r2SCAN+rVV10 predicts that NiTiB6N6F6 (P312) has a shear modulus of 61 GPa and a modulus of elasticity in tension of 151 GPa.
r2SCAN gives Cd$_4$MnFe$_4$Al$_6$S$_{20}$ (R$\bar{3}$m, No. 166) a shear modulus of 33 GPa and a modulus of elasticity in tension of 86 GPa.
r2SCAN gives BiAlO$_4$ (I4$_1$md, No. 109) a shear modulus of 89 GPa and a modulus of elasticity in tension of 230 GPa.
PBEsol predicts that Nb2V10Au3Hg (Pmmm) has a shear modulus of 71 GPa and a modulus of elasticity in tension of 189 GPa.